DFT results

Crystal	Space group	System	Theory	Remark	Result
AcTlSe2	R-3m	(11-20) surface, 9.0 Å film	sX-LDA	doubtful: it includes the strain energy of another functional's geometry	specific surface energy 0.6 J/m2
AuCoS2	R-3m, rhombohedral	rhodium incorporated on the cobalt sublattice (Rh_Co), 1-in-7 replacement	r²SCAN	-	cell length a 3.385 angstrom; length of lattice vector c 20.72 angstrom; average distance from the dopant site to its 6 nearest neighbors 2.338 angstrom; relative change in mean atomic volume 1.870 %
Sr5Ge3	I4/mcm, tetragonal	antimony incorporated on the germanium sublattice (Sb_Ge) (9-fold site), 1-in-12 replacement	rev-vdW-DF2	doubtful: it includes the strain energy of another functional's geometry	substitution energy -0.9 eV
GdMn2Si2	I4/mmm, tetragonal	(100) facet, 5.8-Å-thick slab	r²SCAN	doubtful	electron work function 4.2 eV
Sr9LaPd4In2	P1, triclinic	two solute atoms near each other	PBEsol	-	near-Fermi-level density of states (DOS, window half-width ≈ 0.4 eV) 0.651 states/eV per atom
Hf3Zn2In	P4/mmm, tetragonal	(110) facet, 8.5-Å-thick slab	HSE06	doubtful: it includes the strain energy of another functional's geometry	specific surface energy 1.6 J/m2
orthorhombic KNbO3	-	cesium incorporated on the potassium sublattice (Cs_K), with 16.7% cesium	vdW-DF-cx	-	calculated largest eigenvalue gap in the neighborhood of the Fermi level 2.349 eV; calculated HOMO-LUMO energy gap ΔE_HL 2.349 eV
L10 NiFe	P4/mmm	Co substituting for Fe, 1 in 16	r²SCAN	-	substitution energy 0.0 eV
MgCd2HgTe4	R3m, rhombohedral	(11-20) facet, 11.5-Å-thick slab	HISS	-	valence band maximum below the vacuum level 5.9 eV
Bi2Ge2O7	C2/m, monoclinic	(110) facet, 5.7-Å-thick slab	r²SCAN	-	valence band maximum below the vacuum level 6.8 eV
PtAu	Cmmm, orthorhombic	(100) facet, 6.9-Å-thick slab	HSEsol	doubtful: it includes the strain energy of another functional's geometry	specific surface energy 2.0 J/m2
Ca2LaRuO6	R-3, rhombohedral	rhenium incorporated on the ruthenium sublattice (Re_Ru), 1-in-4 replacement	mBEEF	doubtful: the moment doesn't fit the electron count, so bands are partly filled on this k-mesh	M_tot per cell 9.106 Bohr magnetons; highest spin magnetic moment among all atomic sites 1.934 Bohr magnetons
K2TiWN4	I-4, tetragonal	neutral copper in an interstitial position (Cu_i), 40-atom supercell	r²SCAN	-	calculated largest eigenvalue gap in the neighborhood of the Fermi level 2.231 eV; calculated HOMO-LUMO energy gap ΔE_HL 0.000 eV
Pb2Sn2SeTe3	C2/m	(010) surface, 6.7 Å film	HSE06	doubtful: it includes the strain energy of another functional's geometry	specific surface energy 0.4 J/m2
Tl2ZrSe3	P21/m, monoclinic	(010) facet, 6.0-Å-thick slab	PBEsol	-	specific surface energy 0.4 J/m2
MgTiCu4In2	P4/mmm, tetragonal	palladium incorporated on the copper sublattice (Pd_Cu), 1-in-16 replacement	r²SCAN	-	cell length a 4.448 angstrom; length of lattice vector c 6.210 angstrom; average distance from the dopant site to its 14 nearest neighbors 2.901 angstrom; relative change in mean atomic volume 0.633 %
MgYAuCu	F-43m	(110) surface, 7.1 Å film	PBEsol	-	specific surface energy 1.1 J/m2
FeC6Sn2N6	P-3, trigonal	-	revTPSS	-	direction-averaged hole mass m_h (harmonic mean) 2.862 mₑ
NaCaIrH6	F-43m, cubic	neutral hydrogen self-interstitial (H_i), 72-atom supercell	HSE06	-	calculated largest eigenvalue gap in the neighborhood of the Fermi level 4.498 eV; calculated HOMO-LUMO energy gap ΔE_HL 0.000 eV
Hf3Rh2PdGaAl2	Amm2, orthorhombic	-	LDA	doubtful: it includes the strain energy of another functional's geometry	formation enthalpy -0.8 eV/atom
anti-B-sesquioxide-type Mg3N2	-	(001) facet, 10.6-Å-thick slab	LDA	doubtful: it includes the strain energy of another functional's geometry	specific surface energy 2.4 J/m2
CaF2-type PtAl2	-	vanadium incorporated on the platinum sublattice, 1-in-8 replacement	r2SCAN+SOC	-	near-Fermi-level density of states (DOS, window half-width ≈ 0.4 eV) 0.394 states/eV per atom; M_tot per cell 4.365 Bohr magnetons; highest spin magnetic moment among all atomic sites 2.861 Bohr magnetons; largest absolute orbital contribution to an atom's magnetic moment 0.022 Bohr magnetons
TiMoCo6Al4	I4/mmm, tetragonal	-	PET-OMat-S (machine-learned potential)	-	volume per atom 12 A^3/atom
Ti2Nb	I4/mmm, tetragonal	(001) facet, 13.1-Å-thick slab	PBEsol	-	specific surface energy 1.7 J/m2